SOGGA11 gives a Ru substitutional on Pt in Pt2B (space group P63/mmc, #194) (1 of 16 replaced) a density of states within about 0.4 eV of the Fermi energy of 0.503 states/eV per atom.
vdW-DF-cx+SOC gives Mg4Co3IrSn4 (space group I-42m, #121) a density of states within about 0.4 eV of the Fermi energy of 0.594 states/eV per atom, a largest single-site spin moment (m_max) of 0.298 μ_B and a max. abs. orbital moment on a single atom of 0.020 μ_B.
HSE06 gives a S substitutional on C in V3C (space group Cmcm, #63) (1 of 6 replaced) a density of states within about 0.4 eV of the Fermi energy of 0.322 states/eV per atom.
HSE06 predicts that a Nb substitutional on Mo (next to 12 Al) in ordered W0.5Mo1.5CuAl5 (space group Cmmm, #65) (1 of 6 replaced) has a density of states within about 0.4 eV of the Fermi energy of 0.110 states/eV per atom.
r2SCAN+SOC predicts that Au3Ag2Bi3 (space group P63/mcm, #193) has a density of states within about 0.4 eV of the Fermi energy of 0.372 states/eV per atom.
PBEsol gives Fe8Pt6CoPd (space group P-1, #2) a density of states within about 0.4 eV of the Fermi energy of 0.886 states/eV per atom, a spin polarisation of the electronic states near the Fermi level of -28.08 %, a largest single-site spin moment (m_max) of 2.887 μ_B and a formation energy referenced to the C2/m phases of Fe4Pt3Co and Fe4Pt3Pd of 1.999 meV per atom.
LDA gives a Nb substitutional on Ta in CrB-type tantalum monoboride (Nb doping level: 25%) a density of states within about 0.4 eV of the Fermi energy of 0.228 states/eV per atom.
HSE12s predicts that a neutral C vacancy defect (next to 5 Nb and 1 Ta) in TiNb4TaC6 (space group P1, #1) (simulation box of 36 atoms) has a density of states within about 0.4 eV of the Fermi energy of 0.278 states/eV per atom.
LDA gives a neutral Se vacancy defect (site 3 of 4) in TiMo3Se8 (space group Pmm2, #25) (simulation box of 48 atoms) a density of states within about 0.4 eV of the Fermi energy of 0.409 states/eV per atom.
r2SCAN+D3(BJ) predicts that a Sb substitutional on Te (site 2 of 3) in ordered TiS0.5Te1.5 (space group Pm, #6) (1 of 12 replaced) has a density of states within about 0.4 eV of the Fermi energy of 0.386 states/eV per atom.
r2SCAN predicts that Cu substituting for Ni (next to 6 Ni, 3 Pd and 3 Pt) in PtPd2Ni4 (space group R3m) (25% Cu) has a density of states within about 0.4 eV of the Fermi energy of 0.810 states/eV per atom, a spin polarisation of the electronic states near the Fermi level of -57.27 %, a total spin magnetic moment of the cell of 3.053 μ_B and a largest single-site spin moment (m_max) of 0.998 μ_B.
HISS predicts that a neutral Cu antisite on the Ru site in Sc4RuCu2Zn (space group R-3m, #166) (simulation box of 32 atoms) has a density of states within about 0.4 eV of the Fermi energy of 0.481 states/eV per atom.